With harmonic transition-state theory on RPBE//rev-vdW-DF2, we obtain for the reaction Rh(EtCp)(cod)* → Rh(EtCp)* + cod* on Rh(111) precovered with 5.7 NH per nm² (1.57 nm² cell, cod: 1,5-cyclooctadiene) (remark: the barrier may be too high, as the path starts above the reactants' lowest state; DFT didn't follow the whole path; may be too fast, as any rise to the separated fragments isn't counted) a base-10 logarithm of the reaction probability per incident gas molecule at 300 °C, if not blocked by the layer of -36.7.
With r2SCAN+rVV10, we obtain for the reaction B-N + CH3OH → B-OCH3 + H-N of one molecule with one B-N bond in amorphous Si<sub>28</sub>B<sub>24</sub>N<sub>54</sub>C<sub>8</sub>H<sub>10</sub> cell representing SiBCN with 8 at.% H (at one 1.44 Å bond picked as typical, with the attacked B bonded to 2 N and 1 C, and the leaving N to 2 B and 1 Si at angles of 117° and 121° to the bond) (remark: this method missed its lab check on reaction energies; the glass is a bond-switching model; this glass's gap and easiest reactions may be those of defects; the attacked bond doesn't fully break; counted from a lower form of the glass) an energy of the product minus that of the free molecule plus the empty glass of 0.07 eV.
Calculations on a Pt<sub>Mo</sub> center in cubic AlMo<sub>3</sub> (Pm-3n) (rich limits set by the pure elements or spontaneous vacancies, ignoring other compounds) with r²SCAN (remark: not checked against measurements) yield a solution energy of Pt under Mo-rich conditions, relative to bulk Pt of 0.31 eV and a solution energy of Pt under Al-rich conditions, relative to bulk Pt of -0.04 eV.
With harmonic transition-state theory on optB88-vdW//rev-vdW-DF2, we obtain for the reaction Si2H6* → 2 SiH3* on Ni-terminated δ-Ni2Si(100) (axes b < a < c) precovered with 5.7 CO per nm² (1.05 nm² cell) (remark: the same calculation in rev-vdW-DF2 missed its lab check on clean surfaces' barriers; the layer rearranges into a higher form than its reference, and a lower one may exist) a common logarithm of the rate constant of the back reaction in s⁻¹ per site, at 300 °C and unit coverages of 2.3 and a base-10 logarithm of the reaction probability per incident gas molecule at 300 °C, if not blocked by the layer of 0.0.
Calculations on Sr on Hf's site next to Y on Hf's site in HfZrO4 (Pc) (polar orthorhombic phase, Hf and Zr in alternate (001) planes, charge 0, spin 1/2, about C1 symmetry, nucleus: O with 2 Zr at 2.07 to 2.08 Å, 1 Y at 2.25 Å and 1 Sr at 2.86 Å, 2.63 Å from the atom with the most spin) with r2SCAN on HSE06 geometries (remark: a lower, rearranged state exists) yield a ¹⁷O NQCC of 1.11 MHz and a net unpaired spin inside the atomic Voronoi polyhedron of 0.065 electrons.
Calculations on a Si vacancy near the 4H-SiC/nitrided SiO<sub>2</sub> interface, polar faces (0.6 Å into the 4H-SiC from interface 1, the Si face, (0001), of 4H-SiC against nitrided SiO2, at a site bonded to 3 C + 1 N) with HSE (remark: one site in one model; the defect moves or rebonds away from this site) yield an integrated spin density in charge state 0 of 0.00 μ_B and a shortest N-C distance across the vacancy in charge state 0 of 1.36 Å.
Calculations on Cr<sub>i</sub> migration in tetragonal MoSi<sub>2</sub> (molybdenum disilicide) (I4/mmm) with optB86b-vdW on r2SCAN geometries (remark: not checked against measurements) yield a migration energy in the (001) plane of 1.13 eV and a migration energy for three-dimensional diffusion of 1.43 eV.
With r²SCAN, we obtain for a Re<sub>In</sub> center in bixbyite indium(III) oxide (Ia-3) (on the In site with 6 O neighbours at a mean 2.19 Å, net spin 1 μB at charge +3 and 2 μB at charge +2) (remark: the host also self-traps holes; from an extrapolated curve; such barriers missed their lab check, and real ones can be far lower) a classical barrier to hole trapping by the defect in charge state +2, from configuration-coordinate curves of 0.00 eV and a Marcus barrier height for hole trapping at the defect with charge +2 of 0.00 eV.
With HSE, we obtain for Re on W's site in 2H-WSe2 (P63/mmc) (net spin 0 μB at charge +1 and 1 μB at charge 0) (remark: such values missed their lab check) a reorganization energy in charge state +1, from the optimized geometry of charge state 0 of 0.29 eV, a Huang–Rhys factor in charge state +1, starting from the geometry of charge state 0 of 20, an effective phonon frequency ħΩ for charge state +1 in the +1/0 configuration coordinate diagram of 15 meV, a reorganization energy in charge state 0, from the optimized geometry of charge state +1 of 0.18 eV, a Huang–Rhys factor in charge state 0, starting from the geometry of charge state +1 of 13 and an effective phonon frequency ħΩ for charge state 0 in the +1/0 configuration coordinate diagram of 14 meV.
Calculations on one He atom in vitreous MgSiO<sub>3</sub> (at one cell's bottleneck, in a ring of 1 Mg, 4 Si and 5 O atoms, centred 1.71 Å from the nearest atom of the undisturbed glass, closest contact He to O 2.12 Å) with r2SCAN+rVV10 (remark: not checked against measurements; a learned potential made the glass) yield a permeation barrier (highest point on the lowest-barrier path through the glass, relative to the free gas) of 0.99 eV, a diffusion activation energy E<sub>D</sub> (maximum along the most favourable pathway through the glass, measured from the most stable site) of 0.96 eV and a zero-point contribution to the permeation barrier of 0.07 eV.
Calculations on an In atom (bonded to 6 O; 3.91 Å from the defect) at an O vacancy (charge 0; the missing O was bonded to 2 In and 2 Ga; nearest metals Ga at 1.7 Å, In at 1.9 Å, Ga at 2.6 Å, In at 2.7 Å and Ga at 3.6 Å) in amorphous oxide with a metal composition of In:Ga:Zn = 2:3:1 with LAK on r2SCAN geometries (remark: such values missed their lab check, which had only other elements; a learned potential made the glass) yield a ¹¹⁵In nuclear quadrupole coupling constant (C_Q) of 141 MHz.
With HSE, we obtain for interstitial H in Cu2O (Pn-3m) (net spin 0 μB at charge +1 and 1 μB at charge 0, in a metastable form at charge +1) (remark: such values missed their lab check) a reorganization energy in charge state +1, from the optimized geometry of charge state 0 of 0.13 eV, a Huang–Rhys factor in charge state +1, starting from the geometry of charge state 0 of 5.7, an effective phonon frequency ħΩ for charge state +1 in the +1/0 configuration coordinate diagram of 17 meV, a reorganization energy in charge state 0, from the optimized geometry of charge state +1 of 0.13 eV, a Huang–Rhys factor in charge state 0, starting from the geometry of charge state +1 of 6.1 and an effective phonon frequency ħΩ for charge state 0 in the +1/0 configuration coordinate diagram of 17 meV.
With rev-vdW-DF2, we obtain for subsurface interstitial C under the N-terminated ε-TaN(10-11) surface (1.2 C atoms/nm², most stable site 2.15 to 4.3 Å deep) (remark: metastable, as a structure with a displaced host atom lies lower) a height of C relative to the top atomic plane of the clean surface of -3.85 Å, a nearest C–Ta separation of 2.02 Å, a nearest C–N separation of 2.39 Å and a C Bader charge of -1.26 e.
Calculations on the metathesis reaction WO(CH<sub>3</sub>)<sub>3</sub>F + Al(CH<sub>3</sub>)<sub>3</sub> → WO(CH<sub>3</sub>)<sub>4</sub> + Al(CH<sub>3</sub>)<sub>2</sub>F in the gas phase with ωB97X-D3(BJ) yield a TS entropy at 298 K and 1 bar relative to separated reactants (singlet pathway, step 2 of 2) of -188.6 J/(mol K) and a ZPE correction to the TS enthalpy relative to the isolated reactants (singlet surface, step 2 of 2) of 7.5 kJ mol⁻¹.
With GGA-PBEsol, we obtain for Fe at the Mo(110)/α-quartz SiO<sub>2</sub>(0001) coincidence interface with O-terminated SiO<sub>2</sub> (one solute atom per 1.19 nm², matched at 17:6 surface cells, rotated by 4.7°, SiO2 strained by -0.9% and -4.3%) (remark: not checked against measurements; an idealized interface, with no sites tried inside the SiO2; the partner has distorted) a solute segregation energy to the lowest-energy site from a substitutional site in bulk Mo (negative if bound) of -0.65 eV.
Calculations on the reaction H2O* → OH* + H* on Ir(111) precovered with 3.1 acac per nm² (1.61 nm² cell, acac: acetylacetonate) with harmonic transition-state theory on optB88-vdW//rev-vdW-DF2 (remark: the same calculation in rev-vdW-DF2 missed its lab check on clean surfaces' barriers; the layer rearranges into a lower form than its reference; the layer has a lower arrangement that the search missed; the barrier may be too high, as the path starts above the reactants' lowest state; counts from the reactant's rearranged layer; the top may be too high, as its layer is in a higher form than the reactant's; the search may have missed a lower arrangement of the layer) yield a log10 of the forward rate coefficient in s⁻¹ at 200 °C of 4.7, a log10 of the forward rate coefficient in s⁻¹ at 300 °C of 6.2 and a log10 of the forward rate coefficient in s⁻¹ at 400 °C of 7.3.
With HSE, we obtain for a regular Si-Si bond with added F near the interface of SiO2 on Si0.75Ge0.25(001) strained to Si (1.5 Å into the Si0.75Ge0.25 from interface 1) (remark: one site in one model; shallow levels aren't counted; the passivant doesn't stay bonded at the defect; the defect moves or rebonds away from this site; its depth differs with its charge) a stable charge state at the VBM of Si<sub>0.75</sub>Ge<sub>0.25</sub> of 1 e and a lowest-energy charge state with the Fermi level at the Si<sub>0.75</sub>Ge<sub>0.25</sub> CBM of -1 e.
Calculations on a Mn<sub>Al</sub> center in monoclinic ordered Sc<sub>0.125</sub>Al<sub>0.875</sub>N (Cm) (an ordered alloy, on the 2a site with 4 N neighbours at a mean 1.91 Å) with r²SCAN yield an on-site magnetic moment of Mn in the 0 charge state, integrated over the PAW sphere of 3.58 μ_B and an on-site magnetic moment of Mn in the -1 charge state, integrated over the PAW sphere of 4.26 μ_B.
With r²SCAN, we obtain for an Mg atom dissolved interstitially in amorphous CaMgSi<sub>2</sub>O<sub>6</sub> (charge 0, mean over cells' lowest sites) (remark: a learned potential made the glass) a Bader charge on the Mg atom of 1.75 e and a net spin magnetization of 0.0 μ_B.
With LAK on r2SCAN geometries, we obtain for an O atom (bonded to 3 In and 1 Ga at 1.95 to 2.56 Å) in amorphous oxide with a metal composition of In:Ga:Zn = 3:2:1 (defect-free, quenched sample 5) (remark: such values missed their lab check; a learned potential made the glass) a NQCC C_Q for ¹⁷O of -1.90 MHz.
Calculations on a surface Ti atom (bonded to 5 N, and to Si of the adsorbate; level with the adsorbate-free surface's top heavy atom) beside the adsorbed product of the step Si2H6 → SiH3* + SiH3* on bare TiN(100) (coverage 0.86 per nm²) with RPBE ΔSCF on r2SCAN+rVV10 geometries (remark: its lab check passed, but had no case like this; the product may have lower forms) yield a XPS chemical shift of Ti 2p3/2 from the substrate component of -0.09 eV.
Calculations on Al on Si's site next to La on Hf's site in HfSiO4 (I41/amd) (charge -1, spin 1/2, about C1 symmetry, nucleus: O with 1 Si at 1.64 Å and 2 Hf at 2.14 to 2.28 Å, 2.37 Å from the atom with the most spin) with HSE yield an a<sub>iso</sub>(¹⁷O) of -33.2 MHz, an A<sub>dip</sub>(¹⁷O) (A∥ = A<sub>iso</sub> + 2A_dip) of -26.4 MHz, a ¹⁷O NQCC of 2.45 MHz, a quadrupolar asymmetry parameter η<sub>Q</sub> of 0.56, a net unpaired spin inside the atomic Voronoi polyhedron of 0.151 electrons and a spin-up minus spin-down s occupation in the atom's PAW sphere of 0.005 electrons.
With HSE06-D3(BJ)//r2SCAN+rVV10, we obtain for the reaction Mg(C5H5)2(g) + NH2* → NH(MgC5H5)* + C5H6(g) (exchange with a surface group; the two bonds swap partners) at a surface Ga atom on In<sub>0.25</sub>Ga<sub>0.75</sub>N(0001) with co-adsorbed H on surrounding sites (H on three top atoms in four, a neighbouring Ga bears H, 1.11 nm² cell) (remark: not checked against measurements; a barrierless path may exist; a higher saddle may lie on the way; one random arrangement of the alloy; the saddle covers only a later part of the step; the saddle covers only part of the step) a barrier for the back reaction out of an intermediate of 1.29 eV.
With rev-vdW-DF2, we obtain for the surface reaction SiH<sub>2</sub>I<sub>2</sub>_ad → SiHI<sub>2</sub>_ad + H_ad on Si-terminated WSi<sub>2</sub>(112) (tetragonal phase) in the presence of 5.6 coadsorbed I per nm² (1.24 nm² cell) (remark: this method missed its lab check on clean surfaces' barriers; the layer has a lower arrangement that the search missed; the barrier may be too high, as the path starts above the reactants' lowest state; the surface itself rearranges; the layer rearranges into a higher form than its reference, and a lower one may exist; may include a further rebuilding of the surface; a lower path, on which other bonds change too, may exist; it binds differently on the clean surface) a difference in gas-referenced transition-state energy between the covered and clean surfaces (covered − clean) of 2.27 eV.
With rev-vdW-DF2, we obtain for the elementary step Ti(CH<sub>3</sub>)Cl<sub>3</sub>* + AlH<sub>3</sub>* → Ti(CH<sub>3</sub>)Cl<sub>2</sub>* + AlH<sub>3</sub>Cl* on Al-terminated Al<sub>3</sub>Ti(110) a transition-state Ti–Cl bond length for the bond being broken of 3.15 Å, a d(Cl–Al) at the transition state for the incipient bond of 2.63 Å, a magnitude of the TS imaginary frequency with the slab atoms held fixed of 92 cm^-1, a q<sub>Bader</sub>(ads) at the TS of -2.65 e and an E<sub>ZPE</sub>(TS) − E<sub>ZPE</sub>(IS) of 0.01 eV.
Calculations on an O atom (neighbours Ga at 1.83 Å (which has 4 O), Ga at 1.89 Å (4 O), In at 2.18 Å (4 O); 3.29 Å from the defect) at interstitial H (charge -1; as H on metal; nearest metals In at 1.8 Å, Ga at 2.5 Å, Ga at 2.7 Å, Ga at 2.9 Å and Ga at 3.0 Å) in amorphous indium-gallium oxide (1:5 In:Ga) with r²SCAN (remark: not checked against measurements; a learned potential made the glass; usually not the lowest form at this charge; without the cell's charged background, about 0.2 eV higher per unit of positive charge; with the core hole its sign may differ) yield an initial-state oxygen 1s core-electron binding energy minus its mean value in the film without defects of -0.19 eV and a defect-induced initial-state shift in the O 1s binding energy of the same atom of 1.11 eV.
Calculations on a Be<sub>Ga</sub> center in β-gallium(III) oxide (tetrahedral Ga site, charge +1) with r²SCAN yield a distance of the beryllium atom from its nominal lattice position of 0.38 Å.
Calculations on the Pt adatom on single-layer 1T-HfSe<sub>2</sub> with transition-state theory on HSE06//r2SCAN+rVV10 with r2SCAN+rVV10's prefactor (remark: the same calculation in r2SCAN+rVV10 missed its lab check on barriers) yield a hopping rate per path in the easiest direction at 25 °C of 44 s⁻¹, a hopping rate per path in the easiest direction at 100 °C of 6200 s⁻¹, a hopping rate per path in the easiest direction at 250 °C of 1.8e+06 s⁻¹ and a hopping rate per path in the easiest direction at 400 °C of 4e+07 s⁻¹.
With r2SCAN on r2SCAN+rVV10 geometries, we obtain for a Ti atom (in Cl3Ti; bonded to 3 Cl, and to O of the surface) of the adsorbed product of the step O-H* + TiCl4 → O-TiCl3* + HCl on OH/H-terminated Si<sub>0.5</sub>Ge<sub>0.5</sub>(100) (OH on Si and H on Ge of each dimer, alternating sides along the row) (coverage 0.82 per nm²) (remark: one random arrangement of the alloy; the product may have lower forms; less sure, as electrons probably drifted into a level that the hole pulls down) a Bader charge of Ti with the core hole (hole charge included) of 1.76 e and a change in adsorbate Bader electron population from the ground state to the core-hole state (overestimates electron transfer) of 0.84.
Calculations on an Al<sub>Sb</sub> center in stibnite antimony sulfide (on the 4c site with 5 S neighbours at a mean 2.70 Å) with HSE (remark: a further charge may be stable; a charge may not be stable; a lower state may be missing) yield a highest thermodynamically stable charge state of 0.00 e and a lower end of the stable charge-state range of -2 e.
With r2SCAN-D4//ωB97X-D3(BJ), we obtain for the reaction of Ta(CH<sub>3</sub>)<sub>3</sub>Cl<sub>2</sub> with PH<sub>3</sub> to form Ta(CH<sub>3</sub>)<sub>2</sub>(PH<sub>2</sub>)Cl<sub>2</sub> and CH<sub>4</sub> in the gas phase (remark: the same calculation in ωB97M-V missed its lab check on activation energies) a ΔH‡ (298 K, singlet path, vs. separated reactants) of 82.7 kJ mol⁻¹.
With PBEsol on HSE06 geometries, we obtain for a Co<sub>i</sub> center in ZB gallium(III) arsenide (charge +1, spin 1, about Td symmetry, nucleus: Co with 4 Ga at 2.57 Å and 6 As at 2.83 Å, part of the defect and with the most spin) (remark: not checked against measurements) a quadrupolar coupling constant C<sub>Q</sub> of ⁵⁹Co of 0.00 MHz.